First-principles data

SevenNet-l3i5 (machine-learned potential) run on Fe2Au3Ge [P63/mmc] (remark: doubtful: it relaxed to a cell whose proportions differ from the given one's by over 8%; without LO-TO splitting) finished: highest Γ-point phonon frequency = 297 cm^-1
rigid-ion Morse (force field) run on Sc2Sn2O7 [Fd-3m] (remark: without LO-TO splitting) finished: highest Γ-point phonon frequency = 905 cm^-1
SevenNet-0 (machine-learned potential) run on NaO2Cl [Cmcm] (remark: doubtful: it relaxed to a cell whose proportions differ from the given one's by over 8%; without LO-TO splitting) finished: highest Γ-point phonon frequency = 780 cm^-1
rVV10 run on C18H14O2S2 [P-1], 2 GPa (remark: without LO-TO splitting) finished: highest Γ-point phonon frequency = 3144 cm^-1
EAM (force field) run on TiCuAl intermetallic [Imma] (remark: without LO-TO splitting) finished: highest Γ-point phonon frequency = 429 cm^-1
GGA-PBEsol run on ordered Mg0.25Hg0.75S0.25Se0.75 [P3m1] (remark: without LO-TO splitting) finished: highest Γ-point phonon frequency = 283 cm^-1
EAM (force field) run on MoAu7 intermetallic [P-6m2] (remark: without LO-TO splitting) finished: highest Γ-point phonon frequency = 144 cm^-1
rVV10 run on WReS3Se [P3m1] (remark: without LO-TO splitting) finished: highest Γ-point phonon frequency = 395 cm^-1